* ordered ZnSe₀.₅Te₀.₅ (P2, #3): PBEsol a-axis lattice constant 7.110 Å, lattice parameter b 4.107 Å, unit-cell parameter c 9.275 Å, mass density 6.205 g cm⁻³, nearest-neighbor distance averaged over all atoms 2.519 Å, angle β between the conventional lattice vectors a and c 90.19 °
* SiGe2N4 (P21/m): PBEsol calculated VBM–CBM gap 2.76 eV
* (101̄0) NiAs-type FeTe surface, 14.3 Å thick film: PBE nearest-neighbor distance averaged over all atoms 2.574 Å, vertical distance between the film's topmost and bottommost nuclei 13.18 Å, min. internuclear distance 2.400 Å
* Mo2SSe3 (P3m1), Sb substituting for Se (site 2 of 3), 1 in 12: r2SCAN (remark: doubtful: it includes the strain energy of another functional's geometry) ΔE_sub 1.98 eV
* ZrGe₂SiO₈ (Pmmm, #47): r2SCAN atomic volume 9.9 Å^3/atom
* SiSn (Pmma), (001) surface, 12.2 Å film, hydrogen-capped: HSE06 E_vac − E_VBM 4.75 eV
* Bi2Ge2O7 (Fd-3m): PBE calculated VBM–CBM gap 2.11 eV
* 1T-HfS₂, two-dimensional (2D) nanosheet, layer count 1: PBE0@PBE conduction band minimum below the vacuum level 4.44 eV
* Ga₂Al₂Sb₃As (Pm, #6): PBE vL (polycrystal) 4.444 km/s, shear sound speed (polycrystalline) 2.580 km/s, θD from elastic constants 279.7 K
* Zn3S2Se (P3m1), Cd substituting for Zn (site 6 of 6), 1 in 18: r2SCAN ΔE_sub 0.55 eV
* (112̄0) TiNbN₂ surface (P6̄m2, #187), 4.4 Å thick film: PBE electronic DOS in a window of about ±0.2 eV centered on the Fermi energy 0.555 states/eV per atom
* HgZn₅SeTe₅ (P3m1, #156), Cu-on-Zn substitution (site 2 of 5), site fraction 1/15: PBEsol ΔE_sub 1.03 eV
* Li6MnCl8 (Fm-3m): HSE06 largest local spin magnetic moment μ_spin 4.484 μB
* BaCP2 (R-3m), (10-10) surface, 4.5 Å film: HSE06@PBE conduction band minimum below the vacuum level 2.73 eV
* (010) Sn₂Si₃CGe₄ surface (Cm, #8), 3.9 Å thick film: r2SCAN+D3(BJ) E_vac − E_VBM 5.12 eV
* Co2PBr (P-6m2), (11-20) surface, 8.0 Å film: MACE-MPA-0 (machine-learned potential) surface energy per unit area 0.39 J/m²
* (010) δ-CsPbI₃ surface, 9.5 Å thick film: PBEsol conduction band minimum below the vacuum level 2.98 eV
* Hf₂Ti₂NbN₅ (Imm2, #44): r2SCAN atomic volume 10.7 Å^3/atom
* TaWS₂Se₂ (P3m1, #156), neutral W-on-Se antisite defect (next to 3 W), supercell size: 24 atoms, reference: pure elements: rVV10 energy of formation 5.02 eV
* Y2C2IBr, P substituting for Br in a sheet, 1 in 4: vdW-DF2 electronic DOS in a window of about ±0.4 eV centered on the Fermi energy 0.286 states/eV per atom
* LaY3Al4O12 (Im-3m): r2SCAN+D3(BJ)-ATM mh* (harmonic average over directions) 0.796 m₀, maximum zone-centre vibrational frequency of the computational cell 820.5 cm-1
* CuCr2Se4 (I41/amd), Sb substituting for Cu, 1 in 4: PBEsol DOS spin polarization near EF 68.92 %, total spin moment per cell 22.01 μB, largest local spin magnetic moment μ_spin 2.828 μB
* WMoCuAl₅ (P4/mmm, #123), neutral Cu vacancy, supercell size: 32 atoms, reference: pure elements: PBE energy of formation 1.35 eV
* TaP (I4₁md, #109): r2SCAN+D3(BJ) stiffness matrix element C44 125.7 GPa, Voigt-Reuss-Hill Poisson ratio ν_VRH 0.244, vL (polycrystal) 5.971 km/s, shear sound speed (polycrystalline) 3.477 km/s, θD from elastic constants 460.4 K